Crystal  Case  Theory  ω_imag at the TS, lower bound on its absolute value [1/cm]
α-cristobalite SiO2(101) with 4.9 ≡Si-OH per nm² (one OH per surface Si bearing it)  etch step (*O)3SiF + HF(g) + H2O(g) → (*O)2SiF2 + *OH + H2O(g) (HF breaking the Si-O back bond, with H2O as the proton's relay), 1.63 nm^2 surface supercell  r²SCAN+rVV10  258